Q: What does r²SCAN + spin-orbit coupling give for Ti2Ga3 (space group P4/m) (r²SCAN geometry)?
A: The Fermi velocity averaged over the Fermi surface is 4.19 ×10⁵ m/s.

Task: estimate the PBEsol result for wurtzite GaN with Si on 12.5% of the cation sites and compensating vacancies on 4.17% of the cation sites (stress-free, one quasi-random Ga40Si6N48 cell) (remark: the same calculation in r2SCAN+rVV10 missed its lab check).
Answer: ion-clamped dielectric constant perpendicular to c 5.61 and ε∞ parallel to c 5.80

Task: estimate the r²SCAN + a Boltzmann size-effect model result for TiSi2-type titanium digermanide ((101) top surface, in-plane current perpendicular to [10-1], single crystal, fully diffuse surfaces, axes chosen so that a < b < c) (remark: not checked against measurements; its bulk resistivity comes from a calculation that missed its lab check).
Answer: thin-film resistivity at 295 K and 5 nm thickness 28.3 uOhm cm, thin-film resistivity at 295 K and 10 nm thickness 21.6 uOhm cm and thin-film resistivity at 295 K and 20 nm thickness 18.0 uOhm cm

Q: What does PBEsol ΔSCF on r²SCAN+rVV10 geometries give for a surface Ga atom (bonded to 3 O, and to F of the adsorbate; 1.4 Å below the adsorbate-free surface's top heavy atom) beside intact adsorbed BF3 on OH-terminated amorphous InGaZnO4 (6.9 OH nm⁻²) (surface coverage 0.86 nm⁻²) (remark: its lab check passed, but had no case like this; one small patch, and a learned potential made the glass; the surface is metastable, as it has a lower form; partly dissociated, with a bond stretched by over 18%; a bond of the surface opens)?
A: The Ga 2p3/2 chemical shift referenced to the substrate's own Ga 2p3/2 line is 1.02 eV.

Q: What does DD-PBE0 give for interstitial O2 in amorphous Ga-Zn-O (Ga:Zn = 1:5) (site next to a void, relaxing at q = 0 to triplet O2 with one O–Zn bond of 2.47 Å and no metal bond on the other O) (remark: a learned potential made the glass; not checked against measurements, and a related check on crystals missed; one site in one model)?
A: The E_CBM - E(0/-1) is 1.43 eV.

Q: What does ωB97X-D3(BJ) give for gaseous Ge(CH2Ph)Cl3⁺ (doublet, cation of: (benzyl)trichlorogermane)?
A: The ZPE is 3.361 eV.

Task: estimate the rev-vdW-DF2//r²SCAN+rVV10 result for the removal of one surface atom as HfF4(g) on rearranged model of F-containing a-HfO2 with HF adsorbed at an areal density of 0.8 nm⁻² (cell area 1.20 nm²) (remark: not checked against measurements; an upper bound; one patch of a glass that a learned potential made).
Answer: ΔE_rem (minimum over sites found, any ligands supplied by the surface) 4.00 eV

Task: estimate the CCSD(T)//ωB97X-D3(BJ) result for the gas-phase dissociative electron attachment e⁻ + SiFBr2I → SiBr2I + F⁻ (remark: not checked against measurements).
Answer: 0 K thermochemical threshold energy 3.01 eV

Q: What does scalar-relativistic ωB97M-V give for the isolated neutral K–Pd diatomic system (lowest potential curve found, separated-atom asymptote set to zero) (remark: not checked against measurements)?
A: The interaction energy at a separation of 1.2 Å is 48.06 eV, the interaction energy at a separation of 1.3 Å is 30.85 eV, the interaction energy at a separation of 1.4 Å is 19.55 eV, the interaction energy at a separation of 1.5 Å is 12.18 eV, the interaction energy at a separation of 1.6 Å is 7.420 eV and the interaction energy at a separation of 1.8 Å is 2.489 eV.

Task: estimate the LAK on r²SCAN geometries result for a Zn atom (neighbours O at 1.82, 1.85 and 1.91 Å; nearest metal Zn at 2.94 Å; 3.29 Å from the defect) at an O vacancy (charge +2; the missing O was bonded to 3 In and 1 Zn; nearest metals Zn at 2.1 Å, In at 2.4 Å, In at 2.6 Å, In at 2.7 Å and Zn at 2.8 Å) in amorphous ternary oxide containing indium and zinc in a mole ratio of 1 to 1 (remark: such values missed their lab check; a learned potential made the glass).
Answer: nuclear quadrupole coupling constant C_Q of ⁶⁷Zn 55.6 MHz and EFG asymmetry parameter η 0.46

Q: What does r²SCAN+rVV10 give for a 4-atom Au cluster on bare TiC(100) (lowest form found, unreacted with the surface) (remark: this method missed its lab check)?
A: The cluster binding energy per atom vs. separated adatoms on the surface (positive = bound) is 0.66 eV, the energy cost of splitting off one atom as an isolated adatom is 0.69 eV, the E_f/atom, referenced to the bulk metal is 0.72 eV, the binding energy per atom relative to free atoms (positive = bound) is 3.09 eV and the fragmentation energy, N → 2 + 2 atoms, both fragments adsorbed is 1.36 eV.

Task: estimate the LAK + Boltzmann transport with a constant relaxation time result for LuAu2In (space group Fm-3m) (r²SCAN geometry) (remark: the same calculation in r2SCAN missed its lab check on Hall coefficients for a constant mean free path; the mean Hall coefficient's sign depends on the scattering that is assumed).
Answer: low-field ordinary Hall constant at 295 K (positive if hole-like) -0.211 ×10⁻¹⁰ m³/C